CH<sub>3</sub>C(C)C adsorbate on Ru(10-15) / rev-vdW-DF2 / shortest C-Ru distance (adsorbate C, surface Ru): 1.91 Å / longest C-C bond length in the adsorbate: 1.50 Å / length of the C–H bond in the adsorbed state: 1.10 Å
CH3C(CH2)CH2 adsorbed on Ru/Si-terminated CsCl-type RuSi(110) / rev-vdW-DF2 / shortest C-Ru distance (adsorbate C, surface Ru): 2.26 Å / longest C-C bond length in the adsorbate: 1.50 Å
CH3COOH/RuAl(110) (clean surface), coverage 1.00 per nm², intact / vdW-DF2 / shortest adsorbate–surface C–Ru distance: 2.16 Å
SiMe3(OMe) adsorbed on bare RuO2(110), coverage 0.85 per nm², intact / r²SCAN+rVV10 (remark: the slab's magnetism is unchecked; the slab's magnetism is probably much exaggerated; at best metastable, as a reacted form is lower in r2SCAN+rVV10) / shortest adsorbate–surface C–Ru distance: 2.59 Å / shortest adsorbate–surface O–Ru distance: 2.18 Å / largest change in silicon-oxygen bond length on adsorption: 0.061 Å / largest change in carbon-oxygen bond length on adsorption: 0.034 Å / largest change in silicon-carbon bond length on adsorption: -0.013 Å